Computed values

[HSE06] monoclinic zirconia, Pb-on-Zr substitution (PbZr), charge -1, spin 1/2, about C1 symmetry, nucleus: O with 3 Zr at 2.10 to 2.22 Å and 1 Pb at 2.43 Å, 2.43 Å from the atom with the most spin (remark: this charge is never the stable one): isotropic ¹⁷O hyperfine coupling a = -38.0 MHz, axial ¹⁷O hyperfine coupling b (A∥ = a + 2b) = -7.77 MHz, quadrupole coupling eQVzz/h of ¹⁷O = -1.36 MHz, field-gradient asymmetry η = 0.16, net spin on the atom (in its Voronoi cell) = 0.055 electrons, net s spin on the atom (in its PAW sphere) = 0.004 electrons